Q: What does rev-vdW-DF2 give for VRe3Te8 (vanadium rhenium telluride) (space group R-3m)?
A: The density ρ is 9.337 g/cm3, the average nearest-neighbour interatomic distance is 2.705 Å, the unit-cell edge length a is 6.950 Å, the c-axis lattice parameter is 20.80 Å and the average distance from the Re site to its 6 nearest neighbors is 2.720 Å.

Q: What does r²SCAN+D3(BJ) give for C10H12Cl2AgN4O2 (space group P-1)?
A: The density ρ is 2.068 g/cm3, the average nearest-neighbour interatomic distance is 1.271 Å, the unit-cell edge length a is 3.781 Å, the cell parameter along the b axis is 7.375 Å, the c-axis lattice parameter is 11.60 Å and the average distance from the Ag site to its 2 nearest neighbors is 2.191 Å.

Q: What does GGA-PBEsol give for intermetallic Ni7Pt2 (space group P-62m)?
A: The density ρ is 12.53 g/cm3, the average nearest-neighbour interatomic distance is 2.413 Å, the unit-cell edge length a is 6.917 Å, the c-axis lattice parameter is 2.562 Å and the average distance from the Pt site to its 11 nearest neighbors is 2.552 Å.

Q: What does r2SCAN meta-GGA give for TaPd5Si (space group P4/mmm)?
A: The density ρ is 11.53 g/cm3, the average nearest-neighbour interatomic distance is 2.549 Å, the unit-cell edge length a is 3.943 Å, the c-axis lattice parameter is 6.864 Å and the average distance from the Ta site to its 12 nearest neighbors is 2.788 Å.

Task: estimate the r²SCAN+D3(BJ) result for C5H4I2OS2 (space group C2/c).
Answer: density ρ 2.924 g/cm3, average nearest-neighbour interatomic distance 1.394 Å, unit-cell edge length a 15.53 Å, cell parameter along the b axis 7.958 Å, c-axis lattice parameter 7.564 Å and cell angle beta (conventional cell) 104.7 deg

Task: estimate the r2SCAN meta-GGA result for AgZrP2 (silver zirconium phosphide) (space group P4/nmm).
Answer: density ρ 6.367 g/cm3, average nearest-neighbour interatomic distance 2.673 Å, unit-cell edge length a 3.712 Å, c-axis lattice parameter 9.881 Å and average distance from the Ag site to its 8 nearest neighbors 2.676 Å

Task: estimate the r2SCAN meta-GGA result for Na4In4Po3Te (space group Cm).
Answer: density ρ 5.418 g/cm3, average nearest-neighbour interatomic distance 3.035 Å, unit-cell edge length a 8.646 Å, cell parameter along the b axis 10.28 Å, c-axis lattice parameter 9.263 Å and cell angle beta (conventional cell) 103.6 deg

Task: estimate the r2SCAN meta-GGA result for La3PbN2 (lanthanum lead nitride) (space group I4/mmm).
Answer: density ρ 7.282 g/cm3, average nearest-neighbour interatomic distance 2.634 Å, unit-cell edge length a 4.902 Å, c-axis lattice parameter 12.37 Å and average distance from the Pb site to its 22 nearest neighbors 3.945 Å